First-principles data

Q: What does optB88-vdW//rev-vdW-DF2 give for the surface reaction CH3CH2I* → CH2CH2I* + H* over Ru(0001) at a chd coverage of 1.9 per nm² (1.59 nm² cell, chd: 1,3-cyclohexadiene) (remark: the same calculation in rev-vdW-DF2 missed its lab check on clean surfaces' barriers; only an estimate, as no saddle converged; a reactant or product has no intact minimum; the clean surface's cell may differ in width; the clean surface's value is doubtful; further bonds break past the saddle)?
A: The change in apparent activation energy relative to the clean surface, both measured from the gas phase is 1.09 eV.